{"compound": "FeCoNiPt", "space_group": "P4/mmm", "method": "EAM (force field)", "bulk elastic modulus [GPa]": 178}
{"compound": "Co3NiSi8", "space_group": "I4/mmm", "system": "(001)-plane biaxial strain: +2%, cell clamped out of plane", "method": "GFN1-xTB (tight binding)", "elastic strain energy [meV/atom]": 10.14, "direction-averaged in-plane stress σip (positive for tension) [GPa]": 5.431}
{"compound": "Ba3Fe2Ge4O14", "space_group": "C2", "method": "PBE+U", "net magnetic moment μ [μB/atom]": 0.00}
{"compound": "WMoSb2", "space_group": "P-6m2", "system": "+1.6% biaxial strain in the (10-10) plane", "method": "PBE", "mean density of states in a window of roughly ±0.2 eV centred on EF [states/eV per atom]": 0.556, "mean Fermi velocity ⟨vF⟩ [10⁵ m/s]": 4.787, "elastic strain energy [meV/atom]": 7.678, "direction-averaged in-plane stress σip (positive for tension) [GPa]": 3.770}